Simulation summary

Calculations on an ultrathin sheet of CdI2-type HfSe2 (2L) with r²SCAN+rVV10 yield an ionization potential of 5.8 eV.

With MACE-MPA-0 (machine-learned potential), we obtain for In5Ga3P4Sb4 (Pm, No. 6) a shear modulus (Hill average) of 23.18 GPa, a Young's modulus (Hill average) of 60.75 GPa, a highest zone-centre vibration of the computed cell of 327.1 cm⁻¹, an energy of mixing from In2PSb and Ga2PSb in the R3m structure of 2.294 meV/atom, a Poisson's ratio (Hill average) of 0.311 and a Vickers hardness (empirical estimate) of 3.500 GPa.

With DFT-PBE, we obtain for Mg2CdZnO4 (magnesium cadmium zinc oxide) (C2/m, No. 12) (remark: doubtful: it includes the strain energy of another functional's geometry) a formation energy of -1.9 eV/atom.

With DFT-PBE, we obtain for a (0001)-oriented surface of hexagonal close-packed Lu (16.4 Å thin film) a density of states within about 0.2 eV of the Fermi level of 2.174 states/eV per atom.

Calculations on AlInGa4P3As3 (P1) with DFT-PBEsol yield a Vickers hardness (empirical estimate) of 6.449 GPa, a longitudinal speed of sound in a polycrystal of 5.334 km/s, a transverse speed of sound in a polycrystal of 3.048 km/s and an elastic Debye temperature of 358.6 K.

With PBE+D3(BJ), we obtain for a sheet of Ti2Cl3Br3 (R3) (1 layer) a magnetic moment of 0.2 μB/atom.

Calculations on Sn2SiGeO8 (P1, No. 1) with DFT-PBE (remark: doubtful: it includes the strain energy of another functional's geometry) yield an energy of mixing from SnSiO4 and SnGeO4 in the C2 structure of 6.522 meV/atom.

With DFT-r2SCAN, we obtain for a neutral W vacancy in NbWS4 (niobium tungsten sulfide) (P-6m2, No. 187) (calculated in a cell of 24 atoms) a density of states within about 0.4 eV of the Fermi level of 0.634 states/eV per atom.

Calculations on pyrite-type PdS2 (Pa-3, No. 205) with RPBE yield a density of states within about 0.4 eV of the Fermi level of 0.585 states/eV per atom.

With HSE06@PBE, we obtain for CdSnMoO6 (cadmium tin molybdenum oxide) (P312, No. 149) a calculated widest gap near the Fermi level of 3.573 eV and a calculated gap between filled and empty levels of 3.573 eV.

Calculations on W4Al4BiSb3 (Imm2) with DFT-PBE yield a density of states within about 0.4 eV of the Fermi level of 0.228 states/eV per atom and an energy of mixing from WAlBi and WAlSb in the I4mm structure of 7.068 meV/atom.

Calculations on a (010)-oriented surface of NbWMo intermetallic (Fmm2, No. 42) (4.5 Å thin film) with DFT-r2SCAN yield a mean distance to the nearest neighbour of 2.606 Å, a distance between the film's outermost nuclei of 2.364 Å and a shortest distance between two atoms of 2.534 Å.

With DFT (LDA), we obtain for a (010)-oriented surface of SnGe (tin germanide) (Imm2, No. 44) (7.2-Å-thick slab passivated with hydrogen) an electron affinity of 4.0 eV.

With DFT-PBE, we obtain for a neutral Sb vacancy in AlSb (F-43m) (32-atom cell, Sb-rich) a formation energy of 3.7 eV.

With DFT (LDA), we obtain for a (010)-oriented surface of ScCu2InO4 (scandium copper indium oxide) (C2/m, No. 12) (4.8 Å thin film) an electron affinity of 3.9 eV.

With DFT-PBEsol, we obtain for the (100) surface of IrPtGe2 (Pmn21) (3.7 Å film) a work function of 4.8 eV.

With DFT-PBEsol, we obtain for a (010)-oriented surface of GeSi2N4 (P21/m, No. 11) (5.9 Å thin film) an electron affinity of 4.6 eV.

Calculations on a neutral S vacancy (site 5 of 6) in Sn2S3Se (P3m1) (36-atom cell) with PBE+D3(BJ) yield a mean outward shift of the defect site's first shell of neighbours of 0.037 Å and a largest shift of a host atom of 0.653 Å.

With DFT-PBE, we obtain for a (100)-oriented surface of NbVO5 (niobium vanadium oxide) (Pmn21, No. 31) (9.3 Å thin film) a calculated band gap of 1.7 eV.

Calculations on a neutral Y vacancy (site 2 of 2) in Sc4Y3N7 (scandium yttrium nitride) (C2/m, No. 12) (42-atom simulation cell, with respect to the elemental phases) with SevenNet-0+D3(BJ) (machine-learned potential) yield a formation energy of 6.8 eV.

With PBE+D3(BJ), we obtain for InGa5Se4S2 (Cm, No. 8) a volume of 24 Å³/atom.

Calculations on a neutral Sn vacancy in L12 LaSn3 (Pm-3m) (32-atom cell) with DFT-PBEsol yield a mean outward shift of the defect site's first shell of neighbours of -0.036 Å and a largest shift of a host atom of 0.074 Å.

Calculations on a neutral Br vacancy in BeBr2 (beryllium bromide) (P3121, No. 152) (calculated in a cell of 27 atoms) with DFT-PBE yield a mean outward shift of the defect site's first shell of neighbours of 0.806 Å and a largest shift of a host atom of 1.638 Å.

With DFT-r2SCAN, we obtain for Sn3Ge3Se3Te2S (Amm2, No. 38) (remark: doubtful: it includes the strain energy of another functional's geometry) a formation energy of -0.2 eV/atom.

Calculations on Sn3MoO8 (tin molybdenum oxide) (Immm, No. 71) with PET-OMat-S (machine-learned potential) yield an elastic Debye temperature of 476.4 K.

Calculations on a (11-20)-oriented surface of wurtzite SiGe (7.8-Å-thick slab passivated with hydrogen) with DFT (LDA) yield an ionization potential of 4.9 eV.

With DFT-PBEsol, we obtain for a neutral O vacancy in CsOs2O6 (cesium osmium oxide) (I41/amd, No. 141) (calculated in a cell of 36 atoms) a mean outward shift of the defect site's first shell of neighbours of 0.093 Å and a largest shift of a host atom of 0.211 Å.

Calculations on a (001)-oriented slab of InTe (indium telluride) (~9 Å thick, outermost In replaced by Zn) with RPBE yield a work function of 4.1 eV.

With PBE+D3(BJ), we obtain for an ultrathin sheet of PbF4 (lead fluoride) (I4/mmm, No. 139) (3L) an electron affinity of 8.5 eV.

With DFT (LDA), we obtain for Hf3ZrSi4Se4 (I4mm) (remark: doubtful: it includes the strain energy of another functional's geometry) a formation energy of -1.1 eV/atom.

Calculations on a neutral Ge vacancy (site 2 of 3) in Si2CGe (Cm, No. 8) (24-atom simulation cell, with respect to the elemental phases) with optB88-vdW (remark: doubtful: it includes the strain energy of another functional's geometry) yield a formation energy of -0.1 eV.

Calculations on CdHgZnS3 (cadmium mercury zinc sulfide) (P3m1, No. 156) with DFT-PBEsol yield a volume of 23 Å³/atom.